Calculated properties

Formula & Symmetry & Functional & Result \\
\hline
Mo$_{2}$MnBe$_{3}$ & P6$_{3}$/mmc & r²SCAN & atomic volume 11.3 Å3/atom \\
BaCuSF & P4/nmm & r²SCAN & density ρ 5.51 g cm⁻³; formation energy ΔE$_{cp}$ relative to the most competing phases -11 meV atom⁻¹; cohesive energy per atom 4.72 eV per atom \\
Cs$_{2}$WO$_{4}$ & Pnma & HSEsol & net magnetic moment μ 0.00 μ_B/atom \\
K$_{4}$As$_{2}$O$_{7}$ & P1 & PBE & density ρ 2.94 g cm⁻³; formation energy ΔE$_{cp}$ relative to the most competing phases 15 meV atom⁻¹; cohesive energy per atom 4.07 eV per atom \\
BaHgSn & P6$_{3}$/mmc & r²SCAN & density ρ 7.38 g cm⁻³; formation energy ΔE$_{cp}$ relative to the most competing phases -28 meV atom⁻¹; cohesive energy per atom 2.62 eV per atom; density of states at the Fermi energy 0.07 per eV per atom \\
AgMgVO4 & R-3 & r²SCAN & calculated E$_{g}$ (direct) 3.04 eV \\
TiMnRh$_{2}$ & P4/mmm & r²SCAN & enthalpy of formation -0.74 eV per atom \\
K$_{2}$Ca$_{2}$Fe$_{4}$O$_{9}$ & P4/mmm & r²SCAN & atomic volume 12.7 Å3/atom \\
ScZrNi$_{2}$Sn$_{2}$ & R3m & r²SCAN & enthalpy of formation -0.69 eV per atom \\
RbTlCl$_{2}$ & Pmma & HSEsol & atomic volume 30.6 Å3/atom \\
Cs$_{2}$KP & P6$_{3}$/mmc & HSE06 & calculated E$_{g}$ (direct) 1.02 eV \\
TiBeBC & P-3m1 & r²SCAN+rVV10 & density ρ 4.00 g cm⁻³; formation energy ΔE$_{cp}$ relative to the most competing phases 50 meV atom⁻¹; cohesive energy per atom 6.44 eV per atom; density of states at the Fermi energy 0.24 per eV per atom \\
CaMnS$_{2}$ & P4/nmm & r²SCAN & highest magnetic moment on any atom 3.89 μ_B; spontaneous magnetization 0.00 T; energetic preference for ferromagnetism over the lowest-lying alternative ordering -542 meV per magnetic atom \\
Cr$_{2}$PaWO$_{8}$ & P2 & r²SCAN & net magnetic moment μ 0.00 μ_B/atom \\
Li$_{2}$Y$_{3}$CuGe$_{3}$ & P$\bar{6}$m2 & r²SCAN & atomic volume 19.7 Å3/atom \\
Ti$_{3}$Co$_{4}$Rh$_{2}$Sn$_{3}$ & I4/mmm & r²SCAN & net magnetic moment μ 0.50 μ_B/atom \\